* Cs$_2$Ag$_2$GeS$_4$ in Fddd: r²SCAN+rVV10 shifted to the HSE06 gap refractive index at 589 nm (along a) 2.27, refractive index at 589 nm (along b) 2.19, refractive index at 589 nm (along c) 2.23
* CuPtIrS4 in Imma: r²SCAN shifted to the HSE06 gap refractive index at 589 nm (along a) 4.10, refractive index at 589 nm (along b) 4.14, refractive index at 589 nm (along c) 3.96
* YAuO3 in Pbcm: r²SCAN shifted to the HSE06 gap refractive index at 589 nm (along a) 2.15, refractive index at 589 nm (along b) 2.31, refractive index at 589 nm (along c) 2.50
* Ta$_3$Mo(PO$_4$)$_6$ in R3: r²SCAN+U shifted to the HSE06 gap refractive index at 589 nm (across c) 1.86, refractive index at 589 nm (along c) 1.85
* orthorhombic Cu$_8$SiSe$_6$: r²SCAN shifted to the HSE06 gap refractive index at 589 nm (along a) 3.51, refractive index at 589 nm (along b) 3.41, refractive index at 589 nm (along c) 3.53
* C$_{14}$H$_{16}$F$_2$O$_2$ in P$\bar{1}$: r²SCAN+rVV10 shifted to the HSE06 gap refractive index at 589 nm (at 40° from c) 1.56, refractive index at 589 nm (at 17° from a) 1.71, refractive index at 589 nm (at 55° from c) 1.79
* KTl$_2$VCl$_5$ in Immm: r²SCAN+U+rVV10 shifted to the HSE06 gap refractive index at 589 nm (along a) 1.92, refractive index at 589 nm (along b) 1.89, refractive index at 589 nm (along c) 1.98
* RbLa2CuSe4 in Cmcm: r²SCAN+rVV10 shifted to the HSE06 gap refractive index at 589 nm (along a) 2.68, refractive index at 589 nm (along b) 2.57, refractive index at 589 nm (along c) 2.76
* Ba$_2$AcNbO$_6$ in R$\bar{3}$: r²SCAN shifted to the HSE06 gap refractive index at 589 nm (across c) 2.09, refractive index at 589 nm (along c) 2.07
* C4H6Ag2F6O7S2 in P-1: r²SCAN+rVV10 shifted to the HSE06 gap refractive index at 589 nm (nearly perpendicular to the ab plane) 1.58, refractive index at 589 nm (at 42° from b) 1.61, refractive index at 589 nm (at 35° from a) 1.62
* Cs$_2$MgSe$_2$ in Ibam: r²SCAN+rVV10 shifted to the HSE06 gap refractive index at 589 nm (along a) 2.04, refractive index at 589 nm (along b) 2.04, refractive index at 589 nm (along c) 2.07
* MgAlCrS4 in Imma: r²SCAN shifted to the HSE06 gap refractive index at 589 nm (along a) 2.54, refractive index at 589 nm (along b) 2.63, refractive index at 589 nm (along c) 2.57
* tetragonal BaAcO2Br in I4mm: r²SCAN+rVV10 shifted to the HSE06 gap refractive index at 589 nm (across c) 1.99, refractive index at 589 nm (along c) 1.94
* Al$_4$Si$_2$O$_8$(OH)F$_3$ in Pc: r²SCAN shifted to the HSE06 gap refractive index at 589 nm (at 19° from a) 1.60, refractive index at 589 nm (along b) 1.60, refractive index at 589 nm (at 48° from c) 1.61
* Na$_3$NbF$_7$ in Cm: r²SCAN shifted to the HSE06 gap refractive index at 589 nm (at 14° from a) 1.44, refractive index at 589 nm (along b) 1.46, refractive index at 589 nm (at 47° from c) 1.47
* CeS$_2$I$_2$ in P$\bar{1}$: r²SCAN+rVV10 shifted to the HSE06 gap refractive index at 589 nm (at 48° from c) 2.56, refractive index at 589 nm (at 8° from b) 3.17, refractive index at 589 nm (at 43° from a) 3.12
* Zn$_4$Ta$_2$O$_9$ in P$\bar{3}$c1: r²SCAN shifted to the HSE06 gap refractive index at 589 nm (across c) 2.12, refractive index at 589 nm (along c) 2.02
* Cs$_2$RbTl$_3$Br$_6$ in C2/m: r²SCAN+rVV10 shifted to the HSE06 gap refractive index at 589 nm (at 37° from c) 1.90, refractive index at 589 nm (along b) 1.92, refractive index at 589 nm (at 50° from a) 1.93
* NaFeP$_2$O$_8$ in P$\bar{1}$: r²SCAN+U shifted to the HSE06 gap refractive index at 589 nm (at 20° from c) 1.68, refractive index at 589 nm (at 21° from b) 1.73, refractive index at 589 nm (at 39° from a) 1.81
* Ca$_2$P$_2$Se$_6$ in P2$_1$/c: r²SCAN shifted to the HSE06 gap refractive index at 589 nm (along b) 2.63, refractive index at 589 nm (at 22° from a) 2.66, refractive index at 589 nm (at 12° from c) 2.72
* C$_4$H$_6$FKN$_2$O$_6$S in P$\bar{1}$: r²SCAN+rVV10 shifted to the HSE06 gap refractive index at 589 nm (at 38° from a) 1.53, refractive index at 589 nm (at 53° from a) 1.65, refractive index at 589 nm (at 16° from b) 1.72
* CdPt(PO$_4$)$_2$ in C2/m: r²SCAN shifted to the HSE06 gap refractive index at 589 nm (at 30° from a) 1.94, refractive index at 589 nm (along b) 1.98, refractive index at 589 nm (at 30° from c) 2.05
* NaCuI$_2$Br$_6$ in P$\bar{1}$: r²SCAN+rVV10 shifted to the HSE06 gap refractive index at 589 nm (at 23° from b) 1.73, refractive index at 589 nm (at 55° from c) 1.71, refractive index at 589 nm (at 34° from a) 2.60
* LaScTe$_3$ in Pnma: r²SCAN+rVV10 shifted to the HSE06 gap refractive index at 589 nm (along a) 4.13, refractive index at 589 nm (along b) 4.11, refractive index at 589 nm (along c) 3.91